Calculated properties

HSE06 hybrid DFT run on SnAu2Ba in P6_3/mmc, no. 194 finished: density of states within about 0.4 eV of the Fermi level = 0.385 states/eV per atom
HSE06 hybrid DFT run on AuTi4C2As in P-6m2, no. 187, neutral carbon vacancy defect (VC), calculated in a cell of 32 atoms finished: density of states within about 0.4 eV of the Fermi level = 0.505 states/eV per atom
DFT (PBEsol) run on SnLa3O2 in I4/mmm, no. 139, neutral lanthanum vacancy defect (VLa) (4-fold site), calculated in a cell of 30 atoms finished: density of states within about 0.4 eV of the Fermi level = 0.286 states/eV per atom
DFT (PBEsol) run on SrYAu2Al2 in Pmn21 finished: density of states within about 0.4 eV of the Fermi level = 0.571 states/eV per atom, energy of mixing from SrAuAl and YAuAl in the Pnma structure = 38.64 meV/atom
HSE06+D3(BJ) run on Hf5S2Se6Te2 in P3m1, no. 156, neutral selenium vacancy defect (VSe) (site 1 of 6), calculated in a cell of 45 atoms finished: density of states within about 0.4 eV of the Fermi level = 0.241 states/eV per atom
r2SCAN meta-GGA run on Cu7PdPt4 in P-3m1, no. 164, manganese-for-copper substitution (MnCu) (site 1 of 4), 14.3% Mn-doped finished: density of states within about 0.4 eV of the Fermi level = 0.445 states/eV per atom, spin polarisation near the Fermi level = -10.12 %, net spin moment of the cell = 4.46 μB, largest spin moment on one atom = 3.970 μB
rVV10 run on CaCu2Sb2O4Se2 in I4/mmm, neutral Cu vacancy, 44-atom cell (remark: doubtful: it relaxed to a cell whose proportions differ from the given one's by over 8%) finished: density of states within about 0.4 eV of the Fermi level = 0.470 states/eV per atom
r2SCAN-L run on Ir6YGe3Si in P-6m2, no. 187, neutral silicon-on-germanium antisite (SiGe), calculated in a cell of 33 atoms finished: density of states within about 0.4 eV of the Fermi level = 0.363 states/eV per atom